Calculated properties

According to r²SCAN, Ga₇AlN₅As₃ (P3m1) ((0001)-plane biaxial strain: -3%) has a lowest optical phonon at the zone centre (negative if imaginary) of 48.89 cm⁻¹.